According to r2SCAN+rVV10, Zr-doped tetragonal HfO2 (P42/nmc, 75% cation substitution) with dopants sequentially filling adjacent cation planes perpendicular to the a axis of the polar phase (fully relaxed Zr24Hf8O64 supercell) has a volume/cation of 33.42 Å3.

According to r2SCAN+rVV10, the polar Pca2₁ phase of Hf0.5Zr0.5O2 with 6.25 cat.% Ta and N on 3.12% of anion sites (zero stress, single Hf15Zr15Ta2O62N2 SQS, homogeneous polarization switching via the tetragonal phase) has a V/N_cation at the transition state of 33.53 Å3 and a calculated Eg (at the transition state) of 4.2 eV.